Crystal  System  Theory  Remark  Result
the reaction Rh(EtCp)(chd)* → Rh(cyclo[C(CHCH3)CHCHCHCH])(chd)* + H* on Rh(211)  chd: 1,3-cyclohexadiene  harmonic transition-state theory on optB88-vdW//rev-vdW-DF2  the same calculation in rev-vdW-DF2 missed its lab check on barriers; an adsorbate's ring lies on the surface, and has nearly left its metal  log10 of the forward rate coefficient in s⁻¹ at 200 °C 5.8; log10 of the forward rate coefficient in s⁻¹ at 300 °C 7.1; log10 of the forward rate coefficient in s⁻¹ at 400 °C 8.0; base-10 logarithm of the per-site reverse rate constant in s⁻¹ at 300 °C and unit coverages -5.1
(CH3)2NNH2(ads) → N(CH3)2(ads) + NH2(ads) on I-covered Mo(110), initial I coverage 5.3 atoms nm⁻²  simulation cell of 1.12 nm² in the surface plane  harmonic transition-state theory on optB88-vdW//rev-vdW-DF2  the same calculation in rev-vdW-DF2 missed its lab check on clean surfaces' barriers; the barrier may be too high, as the path starts above the reactants' lowest state; the layer rearranges into a higher form than its reference, and a lower one may exist; may be too fast, as any rise to the separated fragments isn't counted  log10 of the forward rate coefficient in s⁻¹ at 200 °C 4.7; log10 of the forward rate coefficient in s⁻¹ at 300 °C 6.0; log10 of the forward rate coefficient in s⁻¹ at 400 °C 6.9
reaction Ir(CH2CHCHCH2)(Cp)* → Ir(Cp)* + CH2CHCHCH2* on Ir(211) precovered with 1.6 (Cp) per nm²  simulation cell of 1.82 nm² in the surface plane  harmonic transition-state theory on RPBE//rev-vdW-DF2  the barrier may be too high, as the path starts above the reactants' lowest state; may be too fast, as any rise to the separated fragments isn't counted  log10 of the forward rate coefficient in s⁻¹ at 200 °C 2.9; log10 of the forward rate coefficient in s⁻¹ at 300 °C 4.6; log10 of the forward rate coefficient in s⁻¹ at 400 °C 5.8; log10(reaction probability per collision from the gas) at 300 °C, site blocking by the layer ignored -1.0
PCH3* → CH3* + P* on Al/Cu-terminated η2-CuAl(001) (axes b < c < a)  -  harmonic transition-state theory on r2SCAN+rVV10//rev-vdW-DF2  the same calculation in rev-vdW-DF2 missed its lab check on barriers  log10 of the forward rate coefficient in s⁻¹ at 200 °C 1.3; log10 of the forward rate coefficient in s⁻¹ at 300 °C 3.4; log10 of the forward rate coefficient in s⁻¹ at 400 °C 4.8; base-10 logarithm of the per-site reverse rate constant in s⁻¹ at 300 °C and unit coverages -2.9
the reaction Ru(acac)2(CO)2* → Ru(acac)(CO)2* + acac* on Ru(10-15)  acac: acetylacetonate  harmonic transition-state theory on optB88-vdW//rev-vdW-DF2  the same calculation in rev-vdW-DF2 missed its lab check on barriers; the barrier may be far too high, as the path may not begin at the reactant's lowest pose; DFT didn't follow the whole path  log10 of the forward rate coefficient in s⁻¹ at 200 °C 10.8; log10 of the forward rate coefficient in s⁻¹ at 300 °C 11.1; log10 of the forward rate coefficient in s⁻¹ at 400 °C 11.4
the reaction SiF4* → SiF3* + F* on Co/Si-terminated CoSi2(110)  -  harmonic transition-state theory on optB88-vdW//rev-vdW-DF2  the same calculation in rev-vdW-DF2 missed its lab check on barriers  log10 of the forward rate coefficient in s⁻¹ at 200 °C 2.3; log10 of the forward rate coefficient in s⁻¹ at 300 °C 3.9; log10 of the forward rate coefficient in s⁻¹ at 400 °C 5.1; base-10 logarithm of the per-site reverse rate constant in s⁻¹ at 300 °C and unit coverages 0.7; log10 of the reaction probability per gas-surface collision at 300 °C -8.6
reaction Al(CH3)3* → Al(CH3)2* + CH3* on Al/Ni-terminated NiAl(110) precovered with 3.0 Me-amd per nm²  1.64 nm² cell, Me-amd: N,N'-dimethylacetamidinate  harmonic transition-state theory on r2SCAN+rVV10//rev-vdW-DF2  the same calculation in rev-vdW-DF2 missed its lab check on clean surfaces' barriers; the saddle has no imaginary mode on a rigid slab  log10 of the forward rate coefficient in s⁻¹ at 200 °C 0.5; log10 of the forward rate coefficient in s⁻¹ at 300 °C 1.9; log10 of the forward rate coefficient in s⁻¹ at 400 °C 2.9; base-10 logarithm of the per-site reverse rate constant in s⁻¹ at 300 °C and unit coverages 1.6; log10(reaction probability per collision from the gas) at 300 °C, site blocking by the layer ignored -10.5